Simulation summary

compound & symmetry & case & functional & remark & surface energy σ [J m-2] & measured \\
\hline
PbBaS2 (11-20) & R-3m & 6.5 Å film & DFT (PBE) & doubtful: it includes the strain energy of another functional's geometry & 0.7 & - \\
ordered Mg0.5Zn0.5O (11-20) & P3m1 & 9.9 Å film & DFT (PBEsol) & doubtful: it includes the strain energy of another functional's geometry & 1.4 & - \\
beta-NaFeO2-type GaLiS2 (010) & - & 15.8 Å film & optB88-vdW & doubtful: it includes the strain energy of another functional's geometry & 0.6 & - \\
Zn2MgO3 (010) & Imm2 & 9.7 Å film & SevenNet-0 (machine-learned potential) & - & 0.9 & - \\
Si3CGe2 (100) & I-4m2 & 9.1 Å film & DFT (LDA) & doubtful: it includes the strain energy of another functional's geometry & 1.2 & - \\
low quartz (SiO2) & - & (0001) face, 9.1 Å film & rSCAN & doubtful: it includes the strain energy of another functional's geometry & 2.6 & SiO2 (quartz, P3121): mean surface energy = 0.78 J/m² (powder) \\
zinc blende CdS (110) & F-43m & 10.3 Å film & DFT (r2SCAN) & - & 0.5 & - \\
TiGeSi (110) & Fdd2 & 6.4 Å film & DFT (r2SCAN) & - & 1.7 & - \\
TiO2-B (100) & - & 17.6 Å film & SevenNet-l3i5 (machine-learned potential) & - & 0.7 & TiO2 (rutile, P42/mnm): mean surface energy = 2.2 J/m² (anhydrous surface) \\
alpha-Zr (11-20) & - & 8.0 Å film & EAM (force field) & - & 1.7 & Zr (α (hcp), P63/mmc): mean surface energy = 1.9 J/m² \\
ordered Zr0.5Ti0.5Si (100) & Pmn21 & 5.6 Å film & PET-OMAD-S (machine-learned potential) & - & 2.0 & - \\
AgNaO (110) & F-43m & 8.1 Å film & PBE+D3(BJ) & doubtful: it includes the strain energy of another functional's geometry & 0.5 & - \\
AlBN2 (11-20) & P3m1 & 8.6 Å film & DFT (PBEsol) & - & 1.0 & - \\
ZrTiO4 & P2/c & (001) surface, 12.7 Å film & DFT (r2SCAN) & - & 1.2 & - \\
Li3PSe4 & I-42m & (100) surface, 14.9 Å film & PET-OMAD-S+D3(BJ) (machine-learned potential) & - & 0.6 & - \\
dhcp La (0001) & P63/mmc & 9.1 Å film & CHGNet 0.3.0 (machine-learned potential) & - & 0.5 & - \\